Compound, Functional, ν_H, Longitudinal sound velocity v_l (polycrystalline) [km s⁻¹], Aggregate shear-wave velocity V_S [km s⁻¹], Debye characteristic temperature from elastic data [K]
A15 V3Pt, PBEsol, 0.307, 5.958, 3.142, 439.9